Simulation summary

[HSE06] InGaZnO4 (space group P2/m), Mg on Zn's site next to W on In's site, Ga and Zn ordered in rows, charge +2, spin 1/2, on the In site with 6 O at a mean 2.19 Å, about C1 symmetry, nucleus: In with 6 O at 2.13 to 2.29 Å, 3.35 Å from the atom with the most spin, mean of 2 alike (remark: sensitive to the k-mesh; the isotropic part lacks core polarization): smallest-magnitude principal value of the ¹¹⁵In hyperfine tensor = 363 MHz, principal ¹¹⁵In hyperfine coupling constant of intermediate magnitude = 364 MHz, largest-magnitude principal component of the indium-115 hyperfine interaction = 380 MHz